Computed values

crystal; system; method; remark; ¹⁷O quadrupole coupling constant (C_Q) [MHz]; η (EFG)
amorphous In-Ga-Zn oxide (In:Ga:Zn = 4:1:1); "O atom (bonded to 3 In and 1 Ga; 3.60 Å from the defect) at interstitial H (charge -1; as a hydroxyl; nearest metals Zn at 2.4 Å, In at 2.7 Å, In at 3.1 Å, Ga at 3.1 Å and Ga at 3.2 Å)"; r2SCAN meta-GGA; "such values missed their lab check; a learned potential made the glass; it may ionize in a larger cell; metals trap two of the electrons, and in HSE06 such forms are almost never as stable as charge +1; includes a lasting rearrangement of the glass"; -2.67; 0.53